Q: What does r²SCAN+rVV10 give for Ba3Zn2As4 (C2/m)?
A: The magnetization M is 0.0 μB/atom.

Task: estimate the DFT-PBEsol result for Sc3AlC4 (Immm).
Answer: magnetization M 0.0 μB/atom

Q: What does DFT (r2SCAN) give for Zn4Ni15Sb (P4/mmm) (remark: the magnetic order is undecided)?
A: The magnetization M is 0.0 μB/atom.

Task: estimate the HSE06+D3 result for SnTe2 (P-3m1).
Answer: magnetization M 0.0 μB/atom

Q: What does DFT (r2SCAN) give for OsLaSi3 (I4mm)?
A: The magnetization M is 0.0 μB/atom.

Q: What does DFT (r2SCAN) give for In2Zn3Se6 (R3)?
A: The magnetization M is 0.0 μB/atom.

Q: What does r²SCAN+rVV10 give for ScInSe2 (R-3m)?
A: The magnetization M is 0.0 μB/atom.

Q: What does DFT (r2SCAN) give for scheelite-type potassium tetraoxotechnetate(VII)?
A: The magnetization M is 0.0 μB/atom.

Q: What does r²SCAN+rVV10 give for Hg3AgY4 (I4/mmm)?
A: The magnetization M is 0.0 μB/atom.

Q: What does r²SCAN+rVV10 give for Ca2Sb2Te5 (P-3m1)?
A: The magnetization M is 0.0 μB/atom.

Task: estimate the DFT (r2SCAN) result for Zn5Te4S (Imm2).
Answer: magnetization M 0.0 μB/atom

Q: What does DFT (r2SCAN) give for Sc4Os7Ge6 (Im-3m) (remark: the magnetic order is undecided)?
A: The magnetization M is 0.1 μB/atom.